DFT results

- monoclinic RbAlPBr (Cc), under biaxial strain of +0.5% in the (100) plane: vdW-DF-C09 (remark: doubtful) average electron effective mass 0.28 m₀
- orthorhombic In2AlAs2Sb (Imm2), -3% uniaxial strain parallel to [001]: DFT (PBEsol) d_max from Sb to its first coordination shell 2.766 Å, strain averaged over the two transverse directions 1.065 %
- hexagonal niobium chromium silicide NbCrSi (P-62m), +0.8% uniaxial strain parallel to [11-20]: DFT (PBEsol) volume 13.7 Å³/atom
- tetragonal cobalt nickel silicide Co4NiSi10 (I4/mmm), -3% (110) biaxial strain, out-of-plane dimension fixed: DFT (PBEsol) mean NN distance 2.248 Å, shortest center-to-vertex distance in the Co coordination polyhedron 2.235 Å, d_max from Co to its first coordination shell 2.270 Å
- hexagonal hafnium tantalum nitride HfTaN2 (P-6m2): DFT (PBE) a-axis length 3.047 Å, c lattice constant 5.582 Å, crystal density 14.34 g cm⁻³, mean NN distance 2.229 Å
- cubic Ge2HfTiO6 (Fm-3m): DFT (PBEsol) average electron effective mass 0.27 m₀
- monoclinic zirconium platinum nickel silicide Zr2PtNiSi4 (Pm): DFT-LDA ΔEf -0.65 eV/atom
- rhombohedral BiInSb2Se6 (R3m), under an applied pressure of 2 GPa: PBE+D3(BJ) calculated Eg 0.15 eV